DFT results

Compound & Case & Functional & Shortest adsorbate–surface Si–Ru distance [Å] \\
\hline
Si$_2$H$_6$ on Ru(0001) precovered with 0.25 ML O in hcp sites, (2×2) cell & coverage 0.99 per nm², reacted: split into 2 × SiH2 (on O and Ru) and 2 × H (on Ru), 2 Si-H and 1 Si-Si bonds opened & vdW-DF2 & 2.41 \\